DFT results

| Crystal | Space group | Theory | Result |
|---|---|---|---|
| orthorhombic ThCu5In | Pnma | r²SCAN | mean Bader charge (Th) 1.70 e; mean Bader charge (Cu) -0.33 e; mean Bader charge (In) -0.03 e |
| orthorhombic CrFe14Ir | Cmmm | r²SCAN | mean Bader charge (Cr) 0.57 e; mean Bader charge (Fe) 0.05 e; mean Bader charge (Ir) -1.31 e |
| Sr3WN4 | Pbca | r²SCAN | mean Bader charge (Sr) 1.50 e; mean Bader charge (W) 2.25 e; mean Bader charge (N) -1.69 e |
| triclinic C10H22PPt | P-1 | r²SCAN+rVV10 | mean Bader charge (Pt) -0.05 e; mean Bader charge (C) -0.12 e; mean Bader charge (P) 0.99 e; mean Bader charge (H) 0.01 e |
| wattersite Hg5CrO6 | - | r²SCAN+U | mean Bader charge (Hg) 0.71 e; mean Bader charge (Cr) 2.18 e; mean Bader charge (O) -0.96 e |
| LiAg5F6 | C2/m | r²SCAN | mean Bader charge (Li) 0.92 e; mean Bader charge (Ag) 0.73 e; mean Bader charge (F) -0.76 e |
| hexagonal Y8Ir | P-62m | r²SCAN | mean Bader charge (Y) 0.34 e; mean Bader charge (Ir) -2.75 e |
| monoclinic BaAg2Sn2 | C2/m | r²SCAN | mean Bader charge (Ba) 1.29 e; mean Bader charge (Ag) -0.39 e; mean Bader charge (Sn) -0.26 e |
| tetragonal ordered YTe0.8Se0.2 | I4/mmm | r²SCAN+rVV10 | mean Bader charge (Y) 1.60 e; mean Bader charge (Te) -1.56 e; mean Bader charge (Se) -1.78 e |
| orthorhombic RbLaZnSe3 | Cmcm | r²SCAN+rVV10 | mean Bader charge (Rb) 0.82 e; mean Bader charge (La) 1.85 e; mean Bader charge (Zn) 0.71 e; mean Bader charge (Se) -1.13 e |
| tetragonal Tl4PbTe3 | I4/mcm | r²SCAN+rVV10 | mean Bader charge (Tl) 0.38 e; mean Bader charge (Pb) 0.73 e; mean Bader charge (Te) -0.76 e |
| orthorhombic Ba5In4Te4Se7 | Imm2 | r²SCAN+rVV10 | mean Bader charge (Ba) 1.46 e; mean Bader charge (In) 0.96 e; mean Bader charge (Te) -0.81 e; mean Bader charge (Se) -1.13 e |